IrRu (space group #12) by HSEsol+SOC -> average DOS within approximately ±0.4 eV of the Fermi level 0.724 states/eV per atom, ΔE$_{mix}$ vs. P63/mmc Ru and P63/mmc Ir -89.74 meV per atom
La$_{2}$NiPtZn (space group #8) by AM05 -> average DOS within approximately ±0.4 eV of the Fermi level 0.752 states/eV per atom
SrMgAuSi$_{2}$ (space group #22) by HSE12+SOC -> average DOS within approximately ±0.4 eV of the Fermi level 0.185 states/eV per atom
Sc$_{3}$Ag$_{2}$Ir (space group #164) by r2SCAN -> average DOS within approximately ±0.4 eV of the Fermi level 0.635 states/eV per atom
Mn$_{4}$Ni$_{4}$BiSb$_{3}$ (space group #215) by TM -> average DOS within approximately ±0.4 eV of the Fermi level 0.272 states/eV per atom, largest local spin magnetic moment μ$_{spin}$ 3.718 μB
Zr$_{6}$Al$_{2}$GaC$_{3}$ (space group #12), under biaxial strain of -3% in the (001) plane by MS0 -> average DOS within approximately ±0.4 eV of the Fermi level 0.384 states/eV per atom
SnPb5Si2 (space group I-4) by SOGGA -> average DOS within approximately ±0.4 eV of the Fermi level 0.210 states/eV per atom
HfV$_{3}$Si$_{2}$C$_{6}$ (space group #156) by r2SCAN -> average DOS within approximately ±0.4 eV of the Fermi level 0.471 states/eV per atom